PtNiSi2 (Pmn21, No. 31) (uniaxially strained by -1.5% along [010]) was studied in PBE, where its distance from nickel to the furthest atom in its first coordination sphere equals 2.852 Å and its average transverse strain equals 0.516 %.
Within PBEsol, CoPt3Ni2Cu6 (Pmm2) is found to have a distance from nickel to the furthest atom in its first coordination sphere of 2.661 Å.
Within PBEsol, Fe2CoNi (P2/m, No. 10) (uniaxially strained by -1% along [010]) is found to have a distance from nickel to the furthest atom in its first coordination sphere of 2.436 Å and an average transverse strain of 0.497 %.
Within PBEsol, PtPdNi2Si4 (Pm) (+0.8% biaxial strain in the (001) plane) is found to have a distance from nickel to the furthest atom in its first coordination sphere of 2.820 Å and a lattice strain perpendicular to the (001) planes of -0.785 %.
PdNi3 (Cmmm, No. 65) (uniaxially strained by -1% along [001]) was studied in PBE, where its distance from nickel to the furthest atom in its first coordination sphere equals 2.594 Å and its average transverse strain equals 0.315 %.
Within PBEsol, MnP-type NiSi (pressure: 1.5 GPa) is found to have a distance from nickel to the furthest atom in its first coordination sphere of 2.645 Å and a relative change in volume ΔV/V_0 of -0.811 %.
Ni3Cu3Sn2 (Pm, No. 6) (uniaxially strained by +0.75% along [001]) was studied in PBEsol, where its distance from nickel to the furthest atom in its first coordination sphere equals 2.823 Å and its average transverse strain equals -0.251 %.
NiWO4 (P2/c) (+0.75% biaxial strain in the (001) plane) was studied in r²SCAN, where its distance from nickel to the furthest atom in its first coordination sphere equals 2.082 Å and its lattice strain perpendicular to the (001) planes equals -0.555 %.
Within PBE, Ag4CuNiSn2 (Pm, No. 6) (-3.6% equibiaxial strain in (001)) is found to have a distance from nickel to the furthest atom in its first coordination sphere of 3.429 Å and a lattice strain perpendicular to the (001) planes of 6.914 %.
Within PBEsol, RuNiGe2 (P21/m, No. 11) (-2.4% equibiaxial strain in (001)) is found to have a distance from nickel to the furthest atom in its first coordination sphere of 2.572 Å and a lattice strain perpendicular to the (001) planes of 2.729 %.
Within PBE, Rh2Co4Ni (Imm2, No. 44) (-2.4% equibiaxial strain in (100)) is found to have a distance from nickel to the furthest atom in its first coordination sphere of 2.703 Å and a lattice strain perpendicular to the (100) planes of 1.905 %.
Within PBEsol, Co3NiSi8 (Cmmm, No. 65) (pressure: 10 GPa) is found to have a distance from nickel to the furthest atom in its first coordination sphere of 2.293 Å and a relative change in volume ΔV/V_0 of -4.624 %.
DyLaNi2C4 (Amm2, No. 38) (+2.4% equibiaxial strain in (001)) was studied in PBEsol, where its distance from nickel to the furthest atom in its first coordination sphere equals 1.978 Å and its lattice strain perpendicular to the (001) planes equals -1.761 %.
Within PBE, Fe4CoPtNi4 (Pm, No. 6) (+4.5% equibiaxial strain in (001)) is found to have a distance from nickel to the furthest atom in its first coordination sphere of 2.710 Å and a lattice strain perpendicular to the (001) planes of -3.099 %.
CoNiSi4 (C2/m, No. 12) (-2.4% equibiaxial strain in (001)) was studied in PBEsol, where its distance from nickel to the furthest atom in its first coordination sphere equals 2.340 Å and its lattice strain perpendicular to the (001) planes equals 2.492 %.
Within PBEsol, Ni2Pt2GeSi3 (Pm, No. 6) (pressure: 5 GPa) is found to have a distance from nickel to the furthest atom in its first coordination sphere of 2.884 Å and a relative change in volume ΔV/V_0 of -2.543 %.
Within PBEsol, FePtNi2 (Pmmm) is found to have a distance from nickel to the furthest atom in its first coordination sphere of 2.774 Å.
NiW (Pmm2, No. 25) was studied in PBEsol, where its distance from nickel to the furthest atom in its first coordination sphere equals 2.979 Å.
Within PBEsol, Fe4Ni3 (Immm) (-3.6% biaxial strain in the (001) plane) is found to have a distance from nickel to the furthest atom in its first coordination sphere of 2.633 Å and a lattice strain perpendicular to the (001) planes of 2.775 %.
PtNi3Ge2Si2 (Pm, No. 6) (uniaxially strained by -3% along [001]) was studied in PBE, where its distance from nickel to the furthest atom in its first coordination sphere equals 2.909 Å and its average transverse strain equals 0.997 %.
Within PBEsol, Ni3Al4 (C2/m, No. 12) (uniaxially strained by -2.4% along [100]) is found to have a distance from nickel to the furthest atom in its first coordination sphere of 2.493 Å and an average transverse strain of 0.879 %.
Within PBE, RuNiCu2 (Cm, No. 8) (-1% equibiaxial strain in (100)) is found to have a distance from nickel to the furthest atom in its first coordination sphere of 2.663 Å and a lattice strain perpendicular to the (100) planes of 0.748 %.
Fe2Ni5 (C2/m, No. 12) (+1.5% equibiaxial strain in (001)) was studied in PBEsol, where its distance from nickel to the furthest atom in its first coordination sphere equals 2.529 Å and its lattice strain perpendicular to the (001) planes equals -1.502 %.
TiNiSi4 (Amm2, No. 38) (pressure: 5 GPa) was studied in r²SCAN, where its distance from nickel to the furthest atom in its first coordination sphere equals 2.670 Å and its relative change in volume ΔV/V_0 equals -3.830 %.
Within PBEsol, IrPt2Ni5Si8 (Pm, No. 6) (+1.2% equibiaxial strain in (001)) is found to have a distance from nickel to the furthest atom in its first coordination sphere of 2.803 Å and a lattice strain perpendicular to the (001) planes of -0.816 %.
PdNiGe2 (Pmn21, No. 31) (uniaxially strained by +1% along [010]) was studied in PBE, where its distance from nickel to the furthest atom in its first coordination sphere equals 3.012 Å.
Within PBE, MnFe2Pt2Ni7 (Pmmm) (+1% uniaxial strain along [001]) is found to have a distance from nickel to the furthest atom in its first coordination sphere of 2.660 Å and an average transverse strain of -0.362 %.
Within PBE, Fe2Pt3Ni3 (Cmmm, No. 65) is found to have a distance from nickel to the furthest atom in its first coordination sphere of 2.795 Å.
Mn2Fe3Ni5 (P2/m, No. 10) (+3% equibiaxial strain in (001)) was studied in PBE, where its distance from nickel to the furthest atom in its first coordination sphere equals 2.701 Å and its lattice strain perpendicular to the (001) planes equals -2.576 %.
Within PBE, Ni3Sn4 (C2/m) (+0.5% uniaxial strain along [010]) is found to have a distance from nickel to the furthest atom in its first coordination sphere of 2.777 Å and an average transverse strain of -0.169 %.
Within PBE, PtNiGeSi (Pmn21, No. 31) is found to have a distance from nickel to the furthest atom in its first coordination sphere of 2.938 Å.
Within PBE, RuCoNi3Al5 (Amm2, No. 38) (uniaxially strained by -3% along [010]) is found to have a distance from nickel to the furthest atom in its first coordination sphere of 3.033 Å and an average transverse strain of 0.936 %.